DD-PBE0 on HSE06 geometries gives interstitial Au in monoclinic HfO2 (P21/c) (charge +2, spin 1/2, about Ci symmetry, nucleus: O with 1 Au at 2.10 Å and 3 Hf at 2.18 to 2.21 Å, 2.1 Å from the atom with the most spin, mean of 2 alike) (remark: this charge is never the stable one) an isotropic ¹⁷O hyperfine coupling a of -49.5 MHz, an axial ¹⁷O hyperfine coupling b (A∥ = a + 2b) of -24.2 MHz, a quadrupole coupling eQVzz/h of ¹⁷O of -5.16 MHz and a net spin on the atom (in its Voronoi cell) of 0.139 electrons.
DD-PBE0 on HSE06 geometries predicts that Ga on Si's site next to N on O's site in alpha-quartz SiO2 (P3221) (charge -1, spin 1/2, about C1 symmetry, nucleus: O with 1 Si at 1.57 Å and 1 Ga at 1.81 Å, 2.96 Å from the atom with the most spin) has an isotropic ¹⁷O hyperfine coupling a of -6.66 MHz, an axial ¹⁷O hyperfine coupling b (A∥ = a + 2b) of -1.93 MHz, a quadrupole coupling eQVzz/h of ¹⁷O of -4.61 MHz and a net spin on the atom (in its Voronoi cell) of 0.010 electrons.